Computed values

| compound | symmetry | system | method | result |
|---|---|---|---|---|
| intermetallic V2CoSn | Immm | - | PET-OMat-S (machine-learned potential) | Hill-averaged shear modulus G_H 70.74 GPa; E_VRH 184.9 GPa; VRH Poisson's ratio 0.307; longitudinal sound velocity v_l (polycrystalline) 5.582 km s⁻¹; shear sound speed (polycrystalline) 2.947 km s⁻¹; elastic Debye temperature θ_D 404.6 K |
| intermetallic Nb2AuAl3 | R-3m | on the lattice of Nb2NiAl3 | HSE | Hill-averaged shear modulus G_H 146.8 GPa; E_VRH 363.6 GPa; elastic tensor component C11 395.3 GPa; elastic tensor component C12 112.4 GPa; elastic tensor component C13 148.6 GPa; elastic tensor component C33 498.7 GPa |
| LuBiO3 (lutetium bismuth oxide) | R3c | - | HSE | Hill-averaged shear modulus G_H 35.74 GPa; E_VRH 81.61 GPa; elastic tensor component C11 117.6 GPa; elastic tensor component C12 37.43 GPa; elastic tensor component C13 -1.67 GPa; elastic tensor component C33 66.06 GPa |
| ordered In0.2Al0.8P0.8As0.2 | I-4 | - | MACE-MPA-0 (machine-learned potential) | Hill-averaged shear modulus G_H 41.29 GPa; E_VRH 107.4 GPa; elastic tensor component C11 134.3 GPa; elastic tensor component C12 61.22 GPa; elastic tensor component C13 72.71 GPa; elastic tensor component C33 128.0 GPa |